DFT results

TaMoCo4 (space group No. 216) by SevenNet-l3i5 (machine-learned potential) -> longitudinal speed of sound in a polycrystal 5.542 km/s, transverse speed of sound in a polycrystal 2.867 km/s, elastic Debye temperature 413.0 K